[SOGGA] NaAgPbCdCl₆ in R3 (remark: doubtful: it includes the strain energy of another functional's geometry): mixing enthalpy with respect to R3 Na₂PbCdCl₆ and R3 Ag₂PbCdCl₆ = 0.420 meV/atom